According to HSEsol, triclinic ordered TiSn0.5Ge0.5O4 [P-1] (remark: doubtful: it includes the strain energy of another functional's geometry) has an energy of mixing from Sn3GeO8 and Ti3GeO8 in the C2/m structure of 26.98 meV/atom.